Simulation summary

Calculations on AlPt2 (space group #194) with PBEsol yield a density of states within about 0.2 eV of the Fermi level of 0.341 states/eV per atom, a shear modulus (Hill average) of 51.68 GPa, a Young's modulus (Hill average) of 144.1 GPa, an elastic constant C11 of 319.7 GPa, an elastic constant C12 of 248.2 GPa and an elastic constant C13 of 141.3 GPa. Calculations on NiPd6Co2 (space group #69) (+1.5% biaxial strain in the (001) plane) with GAM yield a magnetic moment of 0.78 μB per atom. Calculations on Cu3Cr (space group #139) (on the lattice of CrAl3) with PBEsol+DMFT yield a computed band gap of 0.00 eV. Calculations on CaAl2SnO6 (space group P-3m1) with MACE-MPA-0+D3(BJ) (machine-learned potential) yield a bulk modulus of 158 GPa. With PBEsol, we obtain for ZrHf4N4 (space group #87) (remark: without LO-TO splitting) a highest zone-center phonon of 554 cm⁻¹. Calculations on Mn3Ta5 (space group P4/mmm) with r²SCAN-L yield a reflectance at 589 nm of 61.52 %, a refractive index at 589 nm of 4.807, a refractive index at 193 nm of 1.508 and an extinction coefficient at 193 nm of 2.948. With PET-OMAD-S (machine-learned potential), we obtain for In8Ge3 (space group #12) (remark: doubtful: it relaxed to a cell whose proportions differ from the given one's by over 8%) a bulk modulus of 43 GPa. With PBEsol, we obtain for AlRuCrHf (space group #216) (spins up-up-down-down) a mean distance to the nearest neighbour of 2.696 Å. Calculations on Cr4BC (space group I422) with M11-L yield a computed band gap of 0.00 eV. With BEEF-vdW, we obtain for Hg2CdMgSe4 (space group #99) a density of states within about 0.2 eV of the Fermi level of 0.475 states/eV per atom. Calculations on Mo4C3 (space group #166) with HSE12+SOC yield a volume of 11.2 Å³ per atom. Calculations on Ta3HfSi2C6 (space group #156) with PET-OMAD-S (machine-learned potential) yield an elastic constant C44 of 50.26 GPa, a Poisson's ratio (Hill average) of 0.335, a longitudinal speed of sound in a polycrystal of 5.740 km/s, a transverse speed of sound in a polycrystal of 2.857 km/s and an elastic Debye temperature of 405.3 K.